1. Y3RuSn3Ge2 (P-62m): GGA-PBEsol DOS near EF (about ±0.2 eV) 0.539 states/eV per atom, C11 90.46 GPa, C12 104.7 GPa, C13 57.41 GPa, C33 158.9 GPa, C44 39.59 GPa
2. Al5 Mn1 Os6 (Cmmm, No. 65), using the MnFe6Al5 cell parameters: r2SCAN-L magnetic moment 0.18 μB per atom
3. Al1 Co2 Si1 (Fm-3m, No. 225), without spin polarization: rVV10 average volume per atom 11.1 A^3/atom
4. Mn4 Pt3 (R3, No. 146): HSE (remark: not the ground state) average volume per atom 16.1 A^3/atom
5. Ba1 Cu1 O1 S1 (Pmmm, No. 47): r²SCAN DOS near EF (about ±0.2 eV) 0.364 states/eV per atom, avg. Fermi velocity vF 4.685 10⁵ m/s
6. Bi1 Ga1 O3 (R-3c, No. 167): LDA (remark: doubtful: it includes the strain energy of another functional's geometry) formation energy -1.77 eV atom⁻¹
7. IrCu12Ga3 (P4/mmm): GGA-PBEsol mass density 9.948 g/cm3, mean nearest-neighbour distance 2.547 Å, length of lattice vector a 3.685 Å, unit-cell edge length c 14.31 Å, Cu-site bond length averaged over the 12 nearest neighbours 2.580 Å
8. In4 O12 Sc1 Y3 (Pm, No. 6): HSE mass density 6.317 g/cm3, mean nearest-neighbour distance 2.123 Å, length of lattice vector a 5.458 Å, length of lattice vector b 8.087 Å, unit-cell edge length c 5.736 Å, conventional unit cell angle β 91.04 deg